Compound, Symmetry, System, Theory, Remark, Result
hexacelsian (barium aluminosilicate), "P3̄, #147", p-type carriers, r2SCAN + spin-orbit coupling, "The holes are so heavy that they may hop rather than move in bands, which the calculation assumes", thermoelectric power at 900 K and a carrier density of 1e+18 cm⁻³ 908 uV/K; thermoelectric power at 900 K and a carrier density of 1e+19 cm⁻³ 710 uV/K; thermoelectric power at 900 K and a carrier density of 1e+20 cm⁻³ 512 uV/K; thermoelectric power at 900 K and a carrier density of 1e+21 cm⁻³ 314 uV/K
MoLa₂O₆, "I4̄2m, #121", p-type carriers, HSE06 + spin-orbit coupling, -, (S²σ/τ)_max at T = 300 K 31 ×10¹⁰ W/(m K² s); (S²σ/τ)_max at T = 600 K 43 ×10¹⁰ W/(m K² s); (S²σ/τ)_max at T = 900 K 45 ×10¹⁰ W/(m K² s)
FeBi₂CaO₆, "R3, #146", -, r2SCAN+U, -, average on-site IFC (Ca) 153 N/m; average on-site IFC (Bi) 192 N/m; average on-site IFC (Fe) 206 N/m; average on-site IFC (O) 126 N/m
Bi₂YO₄Br, "P4/mmm, #123", p-type carriers, HSE06 + spin-orbit coupling, -, (S²σ/τ)_max at T = 300 K 12 ×10¹⁰ W/(m K² s); (S²σ/τ)_max at T = 600 K 37 ×10¹⁰ W/(m K² s); (S²σ/τ)_max at T = 900 K 58 ×10¹⁰ W/(m K² s)